DFT results

In the lab, NaNbO3 (Pbcm) shows a bulk modulus of 157.5 GPa (298 K). At the MACE-MPA-0+D3(BJ) (machine-learned potential) level, tetragonal NaNbO3 (P4/mbm) shows a bulk modulus of 138 GPa.
At the LDA level, the (11-20) surface of GaAlO3 (R3c) (7.3 Å film) shows a mean distance to the nearest neighbour of 1.834 Å, a distance between the film's outermost nuclei of 6.764 Å and a shortest distance between two atoms of 1.744 Å.
According to HSE, O_{i}^× in half-Heusler TiPtSn (cell size N_atoms = 24) has a calculated widest gap near the Fermi level of 0.685 eV and a calculated gap between filled and empty levels of 0.685 eV.
At the PET-OMat-S (machine-learned potential) level, the orthorhombic In2GaP2As (010) surface (Imm2) (12.2 Å thick film) shows a surface energy of 0.60 J/m².